First-principles data

According to HSE06, Ag₄Li₂InGa [Cmmm, #65] (on the lattice of Ag4Zn2InGa) has a lowest optical phonon frequency at Γ (imaginary shown as negative) of 43.03 cm^-1.

At the LDA level, MgAg₂Te₂ [P3̄m1, #164] shows a ΔHf of -0.31 eV per atom.